First-principles data

Calculations on the gold chromium sulfide AuCrS₂ (R-3m, No. 166) with r2SCAN yield a magnetic moment of 0.75 Bohr magnetons per atom.

With PET-MAD-S 1.6 (machine-learned potential), we obtain for Pb₄SnSeTe₂S₂ (Imm2, No. 44) (remark: doubtful: the cell and its end members may not have kept one structure) an E_mix (ref. Pb₄SnSeTe₄ and Pb₄SnSeS₄, both Imm2) of 37.89 meV/atom.

Calculations on the (010) surface of HgP4 (P21/c) (15.6 Å film) with r2SCAN+rVV10 yield an E_vac − E_VBM of 5.14 eV.

Calculations on the titanium tantalum niobium carbide TiTaNbC₃ (P3m1, No. 156) with PBE yield a near-Fermi-level density of states (DOS, window half-width ≈ 0.2 eV) of 0.316 states/eV per atom.

With r2SCAN, we obtain for bismuth antimonide (R3m, No. 160) (remark: doubtful: so small a gap may close between the k-points) a theoretical bandgap of 0.04 eV.

Calculations on the (010) surface of In2Ga2PAs3 (Cm) (10.3 Å film) with PW91 yield an E_vac − E_VBM of 4.92 eV.

With PBEsol, we obtain for Sn₂GeSi₃N₈ (Pm, No. 6) a formation energy from the elements of -0.41 eV/atom.

Calculations on a (110) surface slab of titanium aluminide (t_film ≈ 10 Å, surface ∥ parent {100}_cubic, outermost Al → Co) with PBE yield a nearest-neighbor distance averaged over all atoms of 2.614 Å, a distance between the outermost atomic planes of 7.871 Å and a substituent–host NN distance in the slab of 2.482 Å.

With SevenNet-l3i5 (machine-learned potential), we obtain for B substituting for C (next to 3 Hf and 3 Ta) in HfTa2C3 (P-3m1) (1 in 12) a ΔE_sub of 0.56 eV.

With PBEsol, we obtain for cubic spinel zinc indate a V/N of 12.7 Å³ per atom.

Calculations on AlB3N4 (P-6m2) with PET-MAD-S 1.6 (machine-learned potential) (remark: doubtful: it includes the strain energy of another functional's geometry) yield a formation energy from the elements of -0.70 eV/atom.

With PET-MAD-S 1.6 (machine-learned potential), we obtain for HfTiSi4 (F222) (remark: without LO-TO splitting) a highest Γ-point phonon frequency of 383 cm⁻¹.